First-principles data

MoS2 (space group P-6m2) | r2SCAN with spin–orbit coupling | thermopower of the undoped material at 900 K assuming DOS-proportional scattering 501 μV/K
Cu2CdSiSe4 (space group I-42m) | HSE06 with spin–orbit coupling | thermopower of the undoped material at 900 K assuming DOS-proportional scattering -798 μV/K
SrAlGeF (space group P4/nmm) | HSE06 with spin–orbit coupling | thermopower of the undoped material at 300 K assuming DOS-proportional scattering -94 μV/K | thermopower of the undoped material at 600 K assuming DOS-proportional scattering -67 μV/K | thermopower of the undoped material at 900 K assuming DOS-proportional scattering -48 μV/K
Sr2CaAs2 (space group Ibam) | HSE06 with spin–orbit coupling | thermopower of the undoped material at 900 K assuming DOS-proportional scattering -875 μV/K
BeCdSn2As4 (space group I-4) | HSE06 with spin–orbit coupling | thermopower of the undoped material at 600 K assuming DOS-proportional scattering -633 μV/K | thermopower of the undoped material at 900 K assuming DOS-proportional scattering -417 μV/K
Ag2S (space group P2_12_12_1) | r2SCAN with spin–orbit coupling (remark: The undoped crystal's own electrons and holes change the coefficient by 10 μV/K or more up to 10²⁰ per cm³ at 300 K, up to 10²⁰ at 600 K and up to 10²⁰ at 900 K, and the second set's often at heavier doping and lower temperature too. Those values, of which some even have their sign reversed, hang on the overlap, and on giving electrons and holes the same relaxation time. r2SCAN can close a real gap. HSE06 gives these bands a gap of 0.11 eV) | thermopower of the undoped material at 300 K assuming DOS-proportional scattering -123 μV/K | thermopower of the undoped material at 600 K assuming DOS-proportional scattering -121 μV/K | thermopower of the undoped material at 900 K assuming DOS-proportional scattering -110 μV/K
Bi2Se2S (space group R-3m) | r2SCAN with spin–orbit coupling (remark: The undoped crystal's own electrons and holes change the coefficient by 10 μV/K or more up to 10¹⁸ per cm³ at 300 K, up to 10¹⁹ at 600 K and up to 10²⁰ at 900 K, and the second set's often at heavier doping and lower temperature too. Those values, of which some even have their sign reversed, hang on the gap, and on giving electrons and holes the same relaxation time. r2SCAN usually makes a gap too narrow. HSE06 gives these bands a gap of 0.13 eV) | thermopower of the undoped material at 300 K assuming DOS-proportional scattering -35 μV/K | thermopower of the undoped material at 600 K assuming DOS-proportional scattering -44 μV/K | thermopower of the undoped material at 900 K assuming DOS-proportional scattering -47 μV/K
rock salt TmBi | HSE06 | thermopower of the undoped material at 300 K assuming DOS-proportional scattering -1 μV/K | thermopower of the undoped material at 600 K assuming DOS-proportional scattering -1 μV/K | thermopower of the undoped material at 900 K assuming DOS-proportional scattering 0 μV/K